Calculated properties

[DFT-LDA] Al2 I6 Sn1 in R3 (remark: doubtful: it includes the strain energy of another functional's geometry): energy of formation = -0.8 eV/atom
[PET-OMat-S (machine-learned potential)] Ta3Mo in P21/m: energy of formation = -0.1 eV/atom
[PET-OMat-S (machine-learned potential)] Mg1 Si1 Te4 Tl2 in I-42m: energy of formation = -0.4 eV/atom
[PET-OMat-S (machine-learned potential)] Ca1 N1 Ni1 P1 in P4/nmm: energy of formation = -1.0 eV/atom
[PET-MAD-S 1.6 (machine-learned potential)] Cu4SnGeTe6 in Cm: energy of formation = -0.1 eV/atom
[PET-MAD-S 1.6 (machine-learned potential)] In6 Y1 in P4/nbm: energy of formation = -0.2 eV/atom
[PET-OMAD-S (machine-learned potential)] N3 Ta1 Zn2 in C2/m: energy of formation = -0.5 eV/atom
[r2SCAN meta-GGA] Sn3PbSSe2Te in I4/mmm: energy of formation = -0.4 eV/atom
[DFT-LDA] Ni1 Pb1 Th1 in F-43m (remark: doubtful: it includes the strain energy of another functional's geometry): energy of formation = -0.5 eV/atom
[MACE-MPA-0 (machine-learned potential)] Ba1 Ni1 Si1 in Cmce: energy of formation = -0.5 eV/atom
[HSE06 hybrid DFT] Bi3 In1 Te6 in Cmc21: energy of formation = -0.2 eV/atom
[HSE06 hybrid DFT] Ag3 Cu3 Sc4 in Amm2: energy of formation = -0.2 eV/atom